Calculated properties

GGA-PBEsol predicts that an ordered substitutional alloy with Y occupying 1/8 of the Al sites in aluminum nitride (No. 186) (wurtzite, charge-neutral Al₇YN₈ supercell, space group P3m1) has an average lattice parameter a referred to the host unit cell of 3.204 Å and an average lattice parameter c referred to the host unit cell of 5.071 Å.